Calculated properties

TiPd₅Cu₂(100) surface in I4/mmm, 5.9 Å slab / r²SCAN / electronic DOS in a window of about ±0.2 eV centered on the Fermi energy 0.542 states/eV per atom
LaPtGa₂, (001)-cut slab, slab thickness of about 9 Å, indexed in the ordered cell, Ga atoms nearest the surface replaced with In / GGA-PBEsol / electronic DOS in a window of about ±0.2 eV centered on the Fermi energy 0.814 states/eV per atom